Calculated properties

HSE06 gives In4NP3 (R3m) (+2% biaxial strain in the (0001) plane) a calculated band gap of 0.00 eV.